Calculations on Ga2Al4P3N3 (space group P3m1) with DFT (PBEsol) yield a cell volume per atom of 15.0 Å³/atom.

Calculations on tetragonal intermetallic CdZr₂Au₃ (space group P4/mmm, No. 123) with DFT (PBEsol) yield a cell volume per atom of 18.7 Å³/atom.

Calculations on AgSn4 (space group I4/mmm) with DFT (PBEsol) yield a cell volume per atom of 24.3 Å³/atom.

Calculations on delta-Sb₂Te ((101̄0)-plane biaxial strain: +0.75%) with r2SCAN+D3(BJ) yield a cell volume per atom of 32.0 Å³/atom.

Calculations on rhombohedral cesium potassium indium chloride (CsK₂InCl₆) (space group R3̄, No. 148) with Hartree-Fock yield a cell volume per atom of 38.2 Å³/atom.

Calculations on tetragonal HgNaS₄Sb (space group I4̄, No. 82) with PET-MAD-S 1.6+D3(BJ) (machine-learned potential) yield a cell volume per atom of 28.4 Å³/atom.

Calculations on orthorhombic ordered Ta₀.₅Nb₁.₅Ni (space group Amm2, No. 38) with r2SCAN meta-GGA yield a cell volume per atom of 15.4 Å³/atom.

With GAM, we obtain for orthorhombic ordered Mg₀.₂₅Zn₀.₇₅Se₀.₇₅Te₀.₂₅ (space group Amm2, No. 38) ((001)-plane biaxial strain: -3%) a cell volume per atom of 26.3 Å³/atom.